InGaSb2 (space group P3m1, no. 156)
functional: DFT (PBE)
remark: without LO-TO splitting
highest Γ-point phonon frequency: 195 cm⁻¹

Cu4S2SeTe (space group R3m)
functional: PET-OMAD-S (machine-learned potential)
remark: without LO-TO splitting
highest Γ-point phonon frequency: 338 cm⁻¹